Calculated properties

PBE gives the (010) surface of Ti2PtNiSi2 (P21/m) (5.6 Å film) a work function of 4.5 eV. PBEsol predicts that the (001) surface plane of yttrium indium nitride YInN₂ (I4₁/amd) (7.0 Å film) has a work function of 4.0 eV.